Computed values

Ag2HgSiTe4 [Pc]
functional: HSE06
computed least direct gap: 1.14 eV

TlBa2Sr2V3O12 [R-3m]
functional: HSE06
computed least direct gap: 4.87 eV
computed band gap with spin-orbit coupling: 4.59 eV

K6CdTl6Pb6 [R-3]
functional: HSE06
computed least direct gap: 0.73 eV
computed band gap with spin-orbit coupling: 0.45 eV

Zr6Ta2Ir5Ag3Sn6Ge2 [No. 217]
functional: HSEsol
computed least direct gap: 1.18 eV
density: 10.42 g/cm³

Lu2Mg3Ti2GeO12 [No. 142]
functional: HSE06
computed least direct gap: 5.58 eV

Ge3Si2As [No. 166]
functional: HSE06
computed least direct gap: 0.52 eV

SrB2O4 (strontium metaborate) [No. 56]
functional: r²SCAN0
computed least direct gap: 8.43 eV
density: 3.65 g/cm³

BiSbTe2Se [No. 160]
functional: HSE06
computed least direct gap: 0.73 eV

AgPtRhO4 [No. 10]
functional: r2SCAN
computed least direct gap: 0.96 eV

GaAlTe5 [No. 8]
functional: HSE06
computed least direct gap: 1.49 eV
computed band gap with spin-orbit coupling: 1.03 eV

CaDyTiNbO4N2 [No. 6]
functional: HSE06
remark: 4f levels left out
computed least direct gap: 3.01 eV

Ba3Ca2Ge2N6 [No. 12]
functional: HSE06
computed least direct gap: 2.86 eV